With r²SCAN+rVV10, we obtain for orthorhombic OsAs2 (010) grown on trigonal silica (10-10) a shortest distance across of 2.16 Å and an interface dipole of -2.32 eV.

Calculations on hexagonal scandium diboride (10-11) grown on hexagonal molybdenum ditelluride (0001) with r²SCAN+rVV10 yield a shortest distance across of 2.70 Å and an interface dipole of -0.447 eV.

Calculations on tetragonal ditantalum silicide (101) grown on cubic boron arsenide (110) with r²SCAN+rVV10 yield a shortest distance across of 2.11 Å and an interface dipole of -0.937 eV.

With r²SCAN+rVV10, we obtain for δ-NbN (100) grown on stannite Cu2CdSnTe4 (001) a shortest distance across of 1.97 Å and an interface dipole of -1.26 eV.

With r²SCAN+rVV10, we obtain for bcc cesium (100) grown on cubic strontium sulfide (100) a shortest distance across of 3.56 Å and an interface dipole of 0.171 eV.

With r²SCAN+rVV10, we obtain for Pm-3m SmRh(111) on P21 Te2O5(10-1), fit 2 a shortest distance across of 2.22 Å and an interface dipole of -2.66 eV.

With r²SCAN+rVV10, we obtain for rhombohedral Zr3O (0001) grown on wurtzite-derived Mg2PN3 (100) a shortest distance across of 2.22 Å and an interface dipole of 2.68 eV.

With r²SCAN+rVV10, we obtain for fcc silver (110) grown on cubic scandium oxide (110) a shortest distance across of 2.40 Å and an interface dipole of 1.11 eV.

Calculations on hexagonal magnesium (0001) grown on tetragonal silver indium sulfide (110) with r²SCAN+rVV10 yield a shortest distance across of 2.45 Å and an interface dipole of -0.901 eV.

With r²SCAN+rVV10, we obtain for hexagonal PtSb (10-10) grown on cubic germanium (110) a shortest distance across of 2.47 Å and an interface dipole of -0.0914 eV.

With r²SCAN+rVV10, we obtain for cubic scandium trialuminide (100) grown on monoclinic arsenic telluride (100) a shortest distance across of 2.53 Å and an interface dipole of -0.749 eV.

With r²SCAN+rVV10, we obtain for 1T'-MoTe2 (001) grown on tetragonal lanthanum oxybromide (001) a shortest distance across of 3.62 Å and an interface dipole of 0.0202 eV.

Calculations on cubic carbon (110) grown on cubic indium phosphide (110) with r²SCAN+rVV10 yield a shortest distance across of 1.88 Å.

With r²SCAN+rVV10, we obtain for fcc aluminum (111) grown on orthorhombic Cd2GeAs4 (100) a shortest distance across of 2.58 Å and an interface dipole of -0.692 eV.

Calculations on D03 triiron aluminide (100) grown on tetragonal Cu2CdSiTe4 (001) with r²SCAN+rVV10 yield a shortest distance across of 2.30 Å and an interface dipole of 0.0727 eV.

With r²SCAN+rVV10, we obtain for Fm-3m Au(111) on P-3m1 Pd3P2S8(0001) a shortest distance across of 2.48 Å and an interface dipole of 0.291 eV.

Calculations on hexagonal Ru2B3 (10-10) grown on hexagonal aluminum nitride (10-10) with r²SCAN+rVV10 yield a shortest distance across of 1.41 Å and an interface dipole of 1.27 eV.

With r²SCAN+rVV10, we obtain for Pm-3m AuZn(100) on Fm-3m Rb2TeCl6(100) a shortest distance across of 2.36 Å and an interface dipole of 1.13 eV.

With r²SCAN+rVV10, we obtain for bcc niobium (100) grown on scheelite-type hafnium germanate (001) a shortest distance across of 2.21 Å and an interface dipole of -0.404 eV.

Calculations on CrB-type nickel monoboride (110) grown on tetragonal barium tungstate (001) with r²SCAN+rVV10 yield a shortest distance across of 1.99 Å and an interface dipole of 1.14 eV.

Calculations on tetragonal copper dialuminide (211) grown on c-BN (110) with r²SCAN+rVV10 yield a shortest distance across of 1.96 Å and an interface dipole of -0.961 eV.

Calculations on hexagonal vanadium aluminum carbide (0001) grown on tetragonal Zr3GeO8 (101) with r²SCAN+rVV10 yield a shortest distance across of 1.97 Å and an interface dipole of 2.28 eV.

With r²SCAN+rVV10, we obtain for bcc chromium (110) grown on c-BN (110) a shortest distance across of 2.04 Å and an interface dipole of -0.388 eV.

With r²SCAN+rVV10, we obtain for orthorhombic Ir2Si (010) grown on cubic cesium fluoride (110) a shortest distance across of 1.66 Å and an interface dipole of 2.21 eV.